DFT results

| Crystal | Space group | Method | Lattice constant a [Å] | Density [g/cm³] | Mean distance to the nearest neighbour [Å] |
|---|---|---|---|---|---|
| AlGa3Ge4Pt4 | P-43m | DFT-r2SCAN | 5.957 | 10.27 | 2.568 |